Simulation summary

An In atom (bonded to 6 O; 2.79 Å from the defect) at interstitial H (charge -1; as a hydroxyl; nearest metals Ga at 2.4 Å, In at 2.6 Å, In at 2.7 Å, In at 2.8 Å and In at 2.9 Å) in amorphous In-Ga oxide (In:Ga = 3:1) was studied in HSE06 on r²SCAN geometries (remark: such values missed their lab check, which had only other elements; a learned potential made the glass; metals trap two of the electrons, and in HSE06 such forms are almost never as stable as charge +1; includes a lasting rearrangement of the glass), where its C_Q(¹¹⁵In) equals 151 MHz.
Within r²SCAN, an In atom (bonded to 6 O; 3.65 Å from the defect) at an O vacancy (charge +2; the missing O was bonded to 2 In and 1 Ga; nearest metals In at 2.0 Å, In at 2.3 Å, Ga at 2.5 Å, In at 3.1 Å and In at 3.4 Å) in amorphous oxide with a metal composition of In:Ga:Zn = 2:1:1 (remark: such values missed their lab check, which had only other elements; a learned potential made the glass; includes a lasting rearrangement of the glass) is found to have a C_Q(¹¹⁵In) of 112 MHz and a η_Q of 0.43.
Within LAK on r²SCAN geometries, an In atom (bonded to 6 O; to 5 O without the defect; 2.20 Å from the defect) at an O vacancy (charge +2; the missing O was bonded to 4 In; nearest metals In at 2.1 Å, In at 2.2 Å, In at 2.5 Å, In at 2.7 Å and In at 3.0 Å) in amorphous oxide with a metal composition of In:Ga:Zn = 10:1:1 (remark: such values missed their lab check, which had only other elements; a learned potential made the glass; includes a lasting rearrangement of the glass) is found to have a C_Q(¹¹⁵In) of -157 MHz.
Within LAK on r²SCAN geometries, an In atom (bonded to 5 O; 3.63 Å from the defect) at interstitial H (charge +1; as a hydroxyl; nearest metals Ga at 2.3 Å, In at 2.8 Å, Ga at 3.0 Å, Zn at 3.1 Å and Ga at 3.2 Å) in amorphous oxide with a metal composition of In:Ga:Zn = 1:4:1 (remark: such values missed their lab check, which had only other elements; a learned potential made the glass; includes a lasting rearrangement of the glass) is found to have a C_Q(¹¹⁵In) of -101 MHz.
Within HSE06 on r²SCAN geometries, an In atom (bonded to 6 O at 2.08 to 2.30 Å) in amorphous oxide with a metal composition of In:Ga:Zn = 4:1:1 (non-defective cell, melt-quench realization 7) (remark: such values missed their lab check, which had only other elements; a learned potential made the glass) is found to have a C_Q(¹¹⁵In) of 144 MHz.
Within r²SCAN, an In atom (bonded to 5 O; 3.28 Å from the defect) at interstitial H (charge +1; as a hydroxyl; nearest metals Zn at 2.4 Å, Zn at 2.5 Å, Zn at 2.6 Å, In at 2.7 Å and Zn at 3.0 Å) in amorphous indium-zinc oxide (1:2 In:Zn) (remark: such values missed their lab check, which had only other elements; a learned potential made the glass; the sign means little, as η is near 1) is found to have a C_Q(¹¹⁵In) of -164 MHz and a η_Q of 0.91.
An In atom (bonded to 5 O; 3.25 Å from the defect) at an O vacancy holding one H (charge -1; as H on metal; the missing O was bonded to 1 Ga and 3 Zn; nearest metals Zn at 1.6 Å, Zn at 1.8 Å, Ga at 1.9 Å, Zn at 2.0 Å and In at 3.4 Å) in amorphous InGaZnO4 was studied in HSE06 on r²SCAN geometries (remark: such values missed their lab check, which had only other elements; a learned potential made the glass; metals trap two of the electrons, and in HSE06 such forms are almost never as stable as charge +1), where its C_Q(¹¹⁵In) equals -239 MHz.
An In atom (bonded to 5 O and 1 H; to 6 O without the defect; 2.27 Å from the defect) at an O vacancy holding one H (charge -1; as H on metal; the missing O was bonded to 1 In and 3 Zn; nearest metals Zn at 1.9 Å, Zn at 2.0 Å, Zn at 2.1 Å, In at 2.6 Å and Zn at 3.1 Å) in amorphous indium-zinc oxide (1:5 In:Zn) was studied in LAK on r²SCAN geometries (remark: such values missed their lab check, which had only other elements; a learned potential made the glass; metals trap two of the electrons, and in HSE06 such forms are almost never as stable as charge +1), where its C_Q(¹¹⁵In) equals 218 MHz.
An In atom (bonded to 6 O at 2.13 to 2.28 Å) in amorphous oxide with a metal composition of In:Ga:Zn = 2:1:2 (non-defective cell, melt-quench realization 6) was studied in HSE06 on r²SCAN geometries (remark: such values missed their lab check, which had only other elements; a learned potential made the glass), where its C_Q(¹¹⁵In) equals -107 MHz.
An In atom (bonded to 5 O; 3.07 Å from the defect) at an O vacancy holding two H (charge +2; as one H on metal and a hydroxyl; the missing O was bonded to 3 In; nearest metals In at 1.9 Å, In at 2.2 Å, In at 2.7 Å, In at 3.1 Å and In at 3.3 Å) in amorphous In-Zn oxide (In:Zn = 5:1) was studied in r²SCAN (remark: such values missed their lab check, which had only other elements; a learned potential made the glass; the sign means little, as η is near 1), where its C_Q(¹¹⁵In) equals -216 MHz and its η_Q equals 0.92.
An In atom (bonded to 4 O and 1 H; to 6 O without the defect; 2.00 Å from the defect) at interstitial H (charge -1; as H on metal; nearest metals In at 1.8 Å, In at 2.0 Å, Ga at 2.4 Å, Ga at 3.3 Å and Ga at 3.6 Å) in amorphous indium-gallium oxide (2:1 In:Ga) was studied in LAK on r²SCAN geometries (remark: such values missed their lab check, which had only other elements; a learned potential made the glass; usually not the lowest form at this charge), where its C_Q(¹¹⁵In) equals -302 MHz.
An In atom (bonded to 6 O; 3.70 Å from the defect) at an O vacancy (charge 0; the missing O was bonded to 2 In and 1 Zn; nearest metals In at 1.5 Å, In at 1.9 Å, Zn at 2.1 Å, Zn at 3.6 Å and In at 3.6 Å) in amorphous In-Zn oxide (In:Zn = 2:1) was studied in r²SCAN (remark: such values missed their lab check, which had only other elements; a learned potential made the glass; includes a lasting rearrangement of the glass), where its C_Q(¹¹⁵In) equals 258 MHz and its η_Q equals 0.83.
An In atom (bonded to 5 O and 1 H; to 6 O without the defect; 1.99 Å from the defect) at an O vacancy holding two H (charge +2; as one H on metal and a hydroxyl; the missing O was bonded to 3 In and 1 Zn; nearest metals In at 2.1 Å, In at 2.2 Å, Zn at 2.7 Å, In at 2.7 Å and Zn at 2.9 Å) in amorphous oxide with a metal composition of In:Ga:Zn = 3:1:1 was studied in HSE06 on r²SCAN geometries (remark: such values missed their lab check, which had only other elements; a learned potential made the glass), where its C_Q(¹¹⁵In) equals -142 MHz.
Within r²SCAN, an In atom (bonded to 6 O at 2.09 to 2.46 Å) in amorphous In2O3 (non-defective cell, melt-quench realization 7) (remark: such values missed their lab check, which had only other elements; a learned potential made the glass) is found to have a C_Q(¹¹⁵In) of -100 MHz and a η_Q of 0.08.
An In atom (bonded to 5 O at 2.07 to 2.28 Å) in amorphous indium-zinc oxide (1:1 In:Zn) (non-defective cell, melt-quench realization 7) was studied in HSE06 on r²SCAN geometries (remark: such values missed their lab check, which had only other elements; a learned potential made the glass; the sign means little, as η is near 1), where its C_Q(¹¹⁵In) equals 173 MHz.
Within HSE06 on r²SCAN geometries, an In atom (with a share of the trapped electrons; neighbours O at 2.12, 2.22, 2.30 and 2.40 Å; nearest metal Ga at 2.75 Å; 1.8 Å from the defect) at an O vacancy (charge 0; the missing O was bonded to 1 In, 1 Ga and 1 Zn; nearest metals In at 1.8 Å, Ga at 2.0 Å, Zn at 2.2 Å, In at 3.3 Å and In at 3.5 Å) in amorphous In-Ga-Zn oxide (In:Ga:Zn = 2:3:1) (remark: such values missed their lab check, which had only other elements; a learned potential made the glass; includes a lasting rearrangement of the glass) is found to have a C_Q(¹¹⁵In) of -365 MHz and a η_Q of 0.34.
An In atom (bonded to 6 O; 2.74 Å from the defect) at interstitial H (charge +1; as a hydroxyl; nearest metals Zn at 2.4 Å, Zn at 2.5 Å, In at 2.5 Å, Ga at 2.7 Å and In at 2.7 Å) in amorphous oxide with a metal composition of In:Ga:Zn = 2:1:3 was studied in HSE06 on r²SCAN geometries (remark: such values missed their lab check, which had only other elements; a learned potential made the glass; includes a lasting rearrangement of the glass), where its C_Q(¹¹⁵In) equals 225 MHz.
Within HSE06 on r²SCAN geometries, an In atom (bonded to 6 O; 3.79 Å from the defect) at interstitial H (charge -1; as H on metal; nearest metals Ga at 1.6 Å, Ga at 1.9 Å, Ga at 2.6 Å, Ga at 2.9 Å and Ga at 3.0 Å) in amorphous indium-gallium oxide (1:5 In:Ga) (remark: such values missed their lab check, which had only other elements; a learned potential made the glass; usually not the lowest form at this charge) is found to have a C_Q(¹¹⁵In) of 100 MHz.
Within r²SCAN, an In atom (bonded to 5 O at 2.06 to 2.27 Å) in amorphous oxide with a metal composition of In:Ga:Zn = 3:2:1 (non-defective cell, melt-quench realization 3) (remark: such values missed their lab check, which had only other elements; a learned potential made the glass) is found to have a C_Q(¹¹⁵In) of -265 MHz and a η_Q of 0.80.
Within HSE06 on r²SCAN geometries, an In atom (bonded to 6 O; 3.59 Å from the defect) at an O vacancy with one H 3.2 Å away (charge -1; as H on metal; the missing O was bonded to 1 In and 2 Ga; the metals nearest to the vacant site are In at 1.7 Å, Ga at 1.7 Å, Ga at 2.2 Å, Ga at 2.6 Å and Ga at 3.5 Å) in amorphous indium-gallium oxide (1:1 In:Ga) (remark: such values missed their lab check, which had only other elements; a learned potential made the glass; metals trap two of the electrons, and in HSE06 such forms are almost never as stable as charge +1; includes a lasting rearrangement of the glass) is found to have a C_Q(¹¹⁵In) of -261 MHz.
Within LAK on r²SCAN geometries, an In atom (bonded to 5 O and 1 H; to 5 O without the defect; 2.31 Å from the defect) at an O vacancy with one H 3.7 Å away (charge +1; as H on metal; the missing O was bonded to 3 In and 1 Zn; the metals nearest to the vacant site are Zn at 1.6 Å, In at 2.1 Å, In at 2.6 Å, Zn at 3.0 Å and In at 3.0 Å) in amorphous oxide with a metal composition of In:Ga:Zn = 5:1:3 (remark: such values missed their lab check, which had only other elements; a learned potential made the glass) is found to have a C_Q(¹¹⁵In) of 307 MHz.
Within r²SCAN, an In atom (bonded to 7 O; to 6 O without the defect; 2.65 Å from the defect) at interstitial H (charge +1; as a hydroxyl; nearest metals Ga at 2.3 Å, In at 2.7 Å, Ga at 3.1 Å, In at 3.3 Å and Ga at 3.3 Å) in amorphous In-Ga oxide (In:Ga = 1:2) (remark: such values missed their lab check, which had only other elements; a learned potential made the glass) is found to have a C_Q(¹¹⁵In) of 239 MHz and a η_Q of 0.73.
Within r²SCAN, an In atom (bonded to 5 O at 2.07 to 2.14 Å) in amorphous oxide with a metal composition of In:Ga:Zn = 5:1:6 (non-defective cell, melt-quench realization 5) (remark: such values missed their lab check, which had only other elements; a learned potential made the glass) is found to have a C_Q(¹¹⁵In) of 160 MHz and a η_Q of 0.86.
Within HSE06 on r²SCAN geometries, an In atom (bonded to 5 O; 3.99 Å from the defect) at an O vacancy holding two H (charge 0; as two H on metals; the missing O was bonded to 1 In, 1 Ga and 2 Zn; nearest metals Ga at 1.8 Å, Zn at 2.1 Å, In at 2.4 Å, Zn at 2.6 Å and Ga at 3.3 Å) in amorphous oxide with a metal composition of In:Ga:Zn = 1:1:4 (remark: such values missed their lab check, which had only other elements; a learned potential made the glass) is found to have a C_Q(¹¹⁵In) of 82 MHz.